Simulation summary

| compound | symmetry | method | result |
|---|---|---|---|
| rhombohedral ordered Ba0.5Sr0.5F2 | R-3m, No. 166 | r²SCAN | hole mass (in the ab plane) 18 m_e; hole mass (along c) 18 m_e |
| orthorhombic F7 Sm2 Tl1 | Cmmm, No. 65 | r²SCAN | distance to the next valence band 0.39 eV |